When trigonal Sb7Te13 (#164) (element: Te) is calculated with r2SCAN, initial state alone, the average Te 3d5/2 binding energy in the initial-state approximation is 572.83 eV and the largest initial-state Te 3d5/2 core-level shift between any two sites is 2.02 eV.